Simulation summary

crystal; case; theory; Bader charge of Ru (ground state) [e]; Bader charge of Ru (with the core hole, counting its charge) [e]
bare Ru(0001); "surface Ru atom (bonded to 9 Ru, and to C of the adsorbate; 0.2 Å above the adsorbate-free surface's top heavy atom) beside intact adsorbed 1,3-dimethylimidazol-2-ylidene, coverage 0.99 per nm²"; r2SCAN on r2SCAN+rVV10 geometries; 0.08; -0.20